Computed values

We ran DFT (PBEsol) on ordered Zr₀.₅Ti₀.₅ (P3̄m1) (superlattice period 4 + 4) and found that its volumetric mass density is 5.927 g/cm^3, its average nearest-neighbor distance ⟨dNN⟩ is 2.915 Å, its unit-cell parameter a is 3.035 Å, its cell length c is 19.54 Å, its mean interatomic distance between zirconium and its 12 nearest neighbouring atoms is 3.093 Å and its mean interatomic distance between titanium and its 12 nearest neighbouring atoms is 2.950 Å.
We ran DFT (PBEsol) on Co₃SiGe (P6̄m2) (superlattice period 3 + 3) and found that its volumetric mass density is 7.683 g/cm^3, its average nearest-neighbor distance ⟨dNN⟩ is 2.272 Å, its unit-cell parameter a is 3.821 Å, its cell length c is 14.23 Å, its mean interatomic distance between germanium and its 3 nearest neighbouring atoms is 2.303 Å and its mean interatomic distance between silicon and its 3 nearest neighbouring atoms is 2.313 Å.
When CoRhNi₂Cu₂ (Pmm2) (superlattice period 2 + 2) is calculated with DFT (PBEsol), the volumetric mass density is 9.922 g/cm^3, the average nearest-neighbor distance ⟨dNN⟩ is 2.466 Å, the unit-cell parameter a is 2.542 Å, the b lattice parameter is 3.516 Å, the cell length c is 15.22 Å and the mean interatomic distance between cobalt and its 12 nearest neighbouring atoms is 2.491 Å.
When LaGdGe₂Sn₂ (I4̄m2) (superlattice period 1 + 1) is calculated with DFT (PBE), the volumetric mass density is 6.981 g/cm^3, the average nearest-neighbor distance ⟨dNN⟩ is 2.872 Å, the unit-cell parameter a is 4.241 Å, the cell length c is 17.96 Å, the mean interatomic distance between lanthanum and its 12 nearest neighbouring atoms is 3.403 Å and the mean interatomic distance between gadolinium and its 12 nearest neighbouring atoms is 3.510 Å.
We ran r2SCAN meta-GGA on ordered InAs₀.₂₅P₀.₂₅Sb₀.₅ (Pm) (superlattice period 1 + 1) and found that its volumetric mass density is 5.400 g/cm^3, its average nearest-neighbor distance ⟨dNN⟩ is 2.655 Å, its unit-cell parameter a is 7.690 Å, its b lattice parameter is 4.444 Å, its cell length c is 7.712 Å and its β (conventional cell) is 109.4 °.
When NaLiAs2Se4 (Cm) (1 + 1 superlattice) is calculated with DFT (PBEsol), the volumetric mass density is 4.591 g/cm^3, the average nearest-neighbor distance ⟨dNN⟩ is 2.471 Å, the unit-cell parameter a is 5.591 Å, the b lattice parameter is 5.484 Å, the cell length c is 11.72 Å and the β (conventional cell) is 93.78 °.
We ran DFT (PBEsol) on Li2CuHgSb2 (P3m1) (1 + 1 superlattice) and found that its volumetric mass density is 7.118 g/cm^3, its average nearest-neighbor distance ⟨dNN⟩ is 2.698 Å, its unit-cell parameter a is 4.386 Å, its cell length c is 7.305 Å, its mean interatomic distance between mercury and its 7 nearest neighbouring atoms is 2.835 Å and its mean interatomic distance between copper and its 7 nearest neighbouring atoms is 2.655 Å.
When ordered In₀.₅Al₀.₂₅Ga₀.₂₅As (Pm) (superlattice period 3 + 3) is calculated with DFT (PBEsol), the volumetric mass density is 5.141 g/cm^3, the average nearest-neighbor distance ⟨dNN⟩ is 2.495 Å, the unit-cell parameter a is 7.164 Å, the b lattice parameter is 4.142 Å, the cell length c is 20.44 Å and the β (conventional cell) is 90.00 °.